{"compound": "SrSb2S4", "space_group": "Cmcm", "method": "r²SCAN+rVV10", "electron band mass [m₀]": 0.25}
{"compound": "Cs2RbInO3 (cesium rubidium indium oxide)", "space_group": "C2/m", "method": "r²SCAN+rVV10", "electron band mass [m₀]": 0.43}